Calculated properties

WVO4 [Cmmm] (-1% uniaxial strain along [100]) was studied in PBEsol, where its D(E) averaged from about 0.4 eV below to about 0.4 eV above E_F equals 0.545 states/eV per atom, its largest atomic spin magnetic moment equals 1.184 μ_B, its strain energy E_s equals 1.882 meV/atom and its tension-positive uniaxial stress equals -5.337 GPa. Within PBEsol, VNb2TaO8 [P2/m, no. 10] (under biaxial strain of -1.5% in the (100) plane, other dimensions fixed) is found to have a D(E) averaged from about 0.4 eV below to about 0.4 eV above E_F of 0.444 states/eV per atom, a spin polarisation of the electronic states near the Fermi level of 32.92 %, a largest atomic spin magnetic moment of 1.625 μ_B, a strain energy E_s of 7.633 meV/atom and an avg. in-plane stress (+ = tension) of -7.350 GPa. Within SCAN, Ni7Si4 [P-6m2, no. 187] (under biaxial strain of -1.5% in the (0001) plane) is found to have a D(E) averaged from about 0.4 eV below to about 0.4 eV above E_F of 0.441 states/eV per atom. Within LDA, La2Ta2O9 [C2/m, no. 12] (remark: doubtful) is found to have a D(E) averaged from about 0.4 eV below to about 0.4 eV above E_F of 0.119 states/eV per atom. In3PSb2 [Cmmm, no. 65] was studied in SCAN (remark: doubtful: the cell's symmetry or starting geometry may have kept it from a lower structure), where its D(E) averaged from about 0.4 eV below to about 0.4 eV above E_F equals 0.540 states/eV per atom. Within PBEsol, Ti5Si3C [P63/mcm, no. 193] (under biaxial strain of +1.5% in the (0001) plane, other dimensions fixed) is found to have a D(E) averaged from about 0.4 eV below to about 0.4 eV above E_F of 0.586 states/eV per atom, a strain energy E_s of 7.834 meV/atom and an avg. in-plane stress (+ = tension) of 6.159 GPa. Within PBE+D3(BJ), black As is found to have a D(E) averaged from about 0.4 eV below to about 0.4 eV above E_F of 0.118 states/eV per atom. Within LDA, NbWTe4 [P-3m1] (remark: doubtful) is found to have a D(E) averaged from about 0.4 eV below to about 0.4 eV above E_F of 0.443 states/eV per atom. Hf6CN5 [P-3m1, no. 164] (uniaxial [1-100] strain of -1%) was studied in PBEsol, where its D(E) averaged from about 0.4 eV below to about 0.4 eV above E_F equals 0.269 states/eV per atom, its strain energy E_s equals 1.411 meV/atom and its tension-positive uniaxial stress equals -3.976 GPa. W3C [Pnma, no. 62] was studied in LAK, where its D(E) averaged from about 0.4 eV below to about 0.4 eV above E_F equals 0.369 states/eV per atom. WTiSi2 [Pm, no. 6] was studied in PBEsol, where its D(E) averaged from about 0.4 eV below to about 0.4 eV above E_F equals 0.560 states/eV per atom. Within PBE, W2Re2S4TeSe3 [Pm, no. 6] (pressurized to 2 GPa) is found to have a D(E) averaged from about 0.4 eV below to about 0.4 eV above E_F of 0.384 states/eV per atom. Within LDA, Co2Ni2Cu4Al7 [P3m1, no. 156] is found to have a D(E) averaged from about 0.4 eV below to about 0.4 eV above E_F of 0.719 states/eV per atom, a spin polarisation of the electronic states near the Fermi level of -47.60 % and a largest atomic spin magnetic moment of 1.370 μ_B. Zr3NbO8 [Pmmm] was studied in rSCAN (remark: doubtful), where its D(E) averaged from about 0.4 eV below to about 0.4 eV above E_F equals 0.330 states/eV per atom. Within LDA, ordered NiSi0.125Ge0.875 [Pm, no. 6] (under biaxial strain of +0.8% in the (001) plane) (remark: doubtful: the average over energy may be far from the value at the Fermi level itself, and can even change the other way) is found to have a D(E) averaged from about 0.4 eV below to about 0.4 eV above E_F of 0.299 states/eV per atom. Ru2TiAl3 [Pmmm] (on the lattice of Ru2CoAl3) was studied in PBE, where its D(E) averaged from about 0.4 eV below to about 0.4 eV above E_F equals 0.594 states/eV per atom. WReS3Te [P21/m, no. 11] was studied in vdW-DF-C09, where its D(E) averaged from about 0.4 eV below to about 0.4 eV above E_F equals 0.378 states/eV per atom. WMo2VS8 [Pmm2, no. 25] was studied in PBE, where its D(E) averaged from about 0.4 eV below to about 0.4 eV above E_F equals 0.237 states/eV per atom. LiTiS2 [C2/m, no. 12] (same cell size and shape as LiCrS2) was studied in PBEsol, where its D(E) averaged from about 0.4 eV below to about 0.4 eV above E_F equals 0.458 states/eV per atom. Nb2Mo2Ge3Si5 [Amm2, no. 38] was studied in r2SCAN, where its D(E) averaged from about 0.4 eV below to about 0.4 eV above E_F equals 0.284 states/eV per atom. CoIn3 [P42/mnm, no. 136] was studied in MS2, where its D(E) averaged from about 0.4 eV below to about 0.4 eV above E_F equals 0.370 states/eV per atom. Sn5Si7 [P3m1, no. 156] (same cell size and shape as Ge5Si7) was studied in optB88-vdW, where its D(E) averaged from about 0.4 eV below to about 0.4 eV above E_F equals 0.152 states/eV per atom. Ni2In3Al [Cmmm] was studied in PBEsol, where its D(E) averaged from about 0.4 eV below to about 0.4 eV above E_F equals 0.453 states/eV per atom. HfWNbC3 [P-3m1, no. 164] (pressurized to 15 GPa) was studied in r2SCAN, where its D(E) averaged from about 0.4 eV below to about 0.4 eV above E_F equals 0.314 states/eV per atom. Within PBEsol, BiMnO2S [Fmm2, no. 42] is found to have a D(E) averaged from about 0.4 eV below to about 0.4 eV above E_F of 0.284 states/eV per atom and a largest atomic spin magnetic moment of 2.914 μ_B. Ta2C3 [Pnma, no. 62] (same cell size and shape as Ta2N3) was studied in LAK, where its D(E) averaged from about 0.4 eV below to about 0.4 eV above E_F equals 0.360 states/eV per atom. Within PBE, TaNbN2 [Amm2] (+1% uniaxial strain along [100]) is found to have a D(E) averaged from about 0.4 eV below to about 0.4 eV above E_F of 0.181 states/eV per atom, a strain energy E_s of 1.733 meV/atom and a tension-positive uniaxial stress of 5.558 GPa. PdRuFe4 [Cmme, no. 67] was studied in LDA, where its D(E) averaged from about 0.4 eV below to about 0.4 eV above E_F equals 1.029 states/eV per atom, its spin polarisation of the electronic states near the Fermi level equals -15.95 % and its largest atomic spin magnetic moment equals 2.753 μ_B. Within PBE, RuCoNi2Si8 [Cmmm, no. 65] (under biaxial strain of +2.25% in the (001) plane) is found to have a D(E) averaged from about 0.4 eV below to about 0.4 eV above E_F of 0.282 states/eV per atom, a strain energy E_s of 8.743 meV/atom and an avg. in-plane stress (+ = tension) of 4.631 GPa. mu-Nb7Co6 (under biaxial strain of +1.5% in the (0001) plane, other dimensions fixed) was studied in r2SCAN, where its D(E) averaged from about 0.4 eV below to about 0.4 eV above E_F equals 1.056 states/eV per atom. K2La2V3O10 [I4/mmm, no. 139] was studied in PBE, where its D(E) averaged from about 0.4 eV below to about 0.4 eV above E_F equals 0.377 states/eV per atom, its spin polarisation of the electronic states near the Fermi level equals 65.64 % and its largest atomic spin magnetic moment equals 1.078 μ_B. WSiC2 [P3m1, no. 156] (P3m1-type order, 38% pairs of dissimilar atoms) was studied in PBEsol, where its D(E) averaged from about 0.4 eV below to about 0.4 eV above E_F equals 0.361 states/eV per atom and its total energy with respect to the P63mc-ordered phase equals -37.47 meV/atom.